First-principles data

## Sr2BiTaO6 (Pmm2)
r²SCAN results
remark: doubtful: it includes the strain energy of another functional's geometry
formation energy: -2.6 eV/atom